First-principles data

MoWS4 (space group P-6m2), +2% biaxial strain in the (0001) plane
functional: PBE+D3(BJ)
strain along the (0001) plane normal: -0.646 %

MgZn3Se4 (space group P3m1), +1.5% biaxial strain in the (0001) plane
functional: PBE
strain along the (0001) plane normal: -0.936 %

In2PAs (space group R3m), +3% biaxial strain in the (0001) plane
functional: PBEsol
strain along the (0001) plane normal: -1.744 %

TaWO4 (space group P-6m2), -1.5% biaxial strain in the (0001) plane
functional: rVV10
strain along the (0001) plane normal: 0.786 %

O3-lithium nickel oxide, +3.6% biaxial strain in the (0001) plane
functional: PBEsol
strain along the (0001) plane normal: -2.513 %

Mg4As2O9 (space group P-3c1), -3.6% biaxial strain in the (0001) plane
functional: PBE
strain along the (0001) plane normal: 1.717 %

GaAl3O6 (space group R3), +2.4% biaxial strain in the (0001) plane
functional: PBE
strain along the (0001) plane normal: -1.228 %

HfSnSSe3 (space group P3m1), -1% biaxial strain in the (0001) plane
functional: r2SCAN+D3(BJ)
strain along the (0001) plane normal: 0.584 %